We ran r²SCAN+rVV10 on RbLi2IBr2 [P21/m] and found that its hole effective mass at 4° from the c axis is 1.0 m_0, its hole effective mass along b is 3.1 m_0 and its m_h at 4° to the (100) plane normal is 4.2 m_0.